DFT results

formula	theory	remark	effective work function [eV]
crystalline Zr3MoN4 on amorphous ZrO2 with 7 O/nm² between them	r2SCAN meta-GGA	a learned potential made the glass; this method failed its lab check	4.474
Al₂O₃ with a crystalline Ir₃Au overlayer	r2SCAN meta-GGA	a learned potential made the glass; this method failed its lab check	5.401
Al₂O₃ with a largely disordered IrTi overlayer, with 7 O/nm² at the interface	r2SCAN meta-GGA	a learned potential made the glass; this method failed its lab check	4.796
Ru3La on amorphous Al2O3	r2SCAN meta-GGA	a learned potential made the glass; this method failed a lab check: effective work function on HfO₂	3.527
ZrO₂ with a crystalline TaAlN₂ overlayer	r2SCAN meta-GGA	a learned potential made the glass; this method failed its lab check	3.720
ZrO₂ with a largely disordered PbRu overlayer, with 4.5 O/nm² at the interface	r2SCAN meta-GGA	a learned potential made the glass; this method failed its lab check	4.589
HfSiO₄ with a crystalline MoWN₂ overlayer	r2SCAN meta-GGA	a learned potential made the glass; this method failed its lab check	4.763
crystalline ZrC on amorphous Al2O3 with 2 O/nm² between them	r2SCAN meta-GGA	a learned potential made the glass; this method failed its lab check	3.560